First-principles data

Formula & Space group & System & Functional & Remark & Result & lab value \\
\hline
FeCu7 intermetallic & I4/mmm, tetragonal & - & r2SCAN & - & net magnetic moment μ 0.41 μB per atom & - \\
ScZrP2 (scandium zirconium phosphide) & R-3m, rhombohedral & uniaxial strain ε = +1.2% along [0001] & r2SCAN & - & mean strain normal to the load axis -0.346 % & - \\
Ce2Se2BrCl & P-4m2 & +2% uniaxial strain along [001], other dimensions held & PBEsol+SOC & - & net magnetic moment μ 0.30 μB per atom & - \\
W3CAs & Cmcm & - & r2SCAN+SOC & - & volume 13.7 Å³/atom & - \\
Ca2Nb2SnGe (calcium niobium tin germanide) & Cmcm, orthorhombic & uniaxial strain ε = +0.5% along [010] & HSE06 & - & average DOS within approximately ±0.4 eV of the Fermi level 0.520 states/eV per atom; elastic strain energy 0.138 meV per atom; σ_uniaxial (tensile > 0) 0.404 GPa & - \\
TiRhCo2 intermetallic & P4/mmm, tetragonal & - & LAK & doubtful: a missing or small moment may come from starting with too little spin, or none & average DOS within approximately ±0.2 eV of the Fermi level 0.883 states/eV per atom; average band velocity magnitude at EF 3.205 10⁵ m/s & - \\
C7H4BrNO & P2_1, monoclinic & - & HSE06+D3 & - & calculated band gap Eg 3.63 eV & - \\
AlB6P7 & R3 & - & r2SCAN & - & hole effective mass (harmonic mean over directions) 0.288 m_e & - \\
GeMgPb2Te4 & Cmmm, orthorhombic & - & PET-OMat-S (machine-learned potential) & - & bulk elastic modulus 42 GPa & - \\
BaMgAg intermetallic & P4/nmm, tetragonal & - & r2SCAN & - & bulk elastic modulus 22 GPa & - \\
KYbSe2 & P63/mmc & - & PET-OMat-S (machine-learned potential) & - & softest optical mode frequency at q = 0 (negative if unstable) 29.83 cm⁻¹ & - \\
Li3ZnSc8Ni4 intermetallic & I4/mmm, tetragonal & - & r2SCAN & - & formation energy -0.25 eV per atom & - \\
NbRu4Al3 intermetallic & P4/mmm, tetragonal & - & HSE06 & without LO-TO splitting & ω_max(Γ) 378 cm⁻¹ & - \\
Nb2Pt2Se5Te3 & Pm & - & r2SCAN+rVV10 & - & average DOS within approximately ±0.4 eV of the Fermi level 0.416 states/eV per atom & - \\
TaMo intermetallic & Fd-3m, cubic & fixed WMo cell & EAM (force field) & - & longitudinal wave velocity of the polycrystalline aggregate 5.338 km/s; shear sound speed (polycrystalline) 2.668 km/s; ΘD (elastic) 354.6 K & - \\
Ca3GeO5 & P-43m, cubic & - & LDA & - & CBM effective mass 0.42 m_e & - \\
Al2Ga3N2Sb3 & I-4m2, tetragonal & - & MACE-MPA-0 (machine-learned potential) & doubtful: it relaxed to a cell whose proportions differ from the given one's by over 8% & elastic stiffness coefficient c11 79.97 GPa; elastic stiffness coefficient c12 81.81 GPa; elastic stiffness coefficient c13 68.73 GPa; elastic stiffness coefficient c33 101.7 GPa; elastic stiffness coefficient c44 16.82 GPa & - \\
Sc5Zn4Al intermetallic & P4/mmm, tetragonal & - & PET-MAD-S 1.6 (machine-learned potential) & - & formation energy -0.45 eV per atom & - \\
double perovskite strontium aluminum tantalate & - & - & TASK & - & median of the optical transition energies 11.20 eV & - \\
Pt8Al intermetallic & I4/mmm, tetragonal & - & SevenNet-0 (machine-learned potential) & - & elastic stiffness coefficient c44 52.59 GPa; isotropic Poisson ratio (VRH) 0.423; longitudinal wave velocity of the polycrystalline aggregate 3.694 km/s; shear sound speed (polycrystalline) 1.348 km/s; ΘD (elastic) 182.6 K & - \\
Cd4ZnS5 & R3m & - & r2SCAN & - & unit cell dimension a 4.081 Å; c lattice constant 50.41 Å; mass density 4.627 g cm⁻³; ⟨dNN⟩ 2.480 Å; minimum first-shell distance around Cd 2.525 Å; longest Cd bond length in the first coordination shell 2.545 Å & - \\
HfSn4Se10 & P-3m1 & +1% biaxial strain in the (0001) plane & HSE06@PBE & - & calculated minimum direct band gap 1.613 eV & - \\
H3Li3O3W & R3, rhombohedral & - & PBEsol & - & bulk elastic modulus 49 GPa & - \\
15R-silicon carbide & - & under +0.75% shear between [11-20] and [1-100] & r2SCAN+D4 & doubtful & CBM effective mass 0.35 m_e & unstrained SiC (15R, R3m): electron mass = 1 m_e \\